Computed values

When Ge2 Lu1 Sc1 (space group Amm2, no. 38) is calculated with TPSS, the volume is 19.1 Å³ per atom.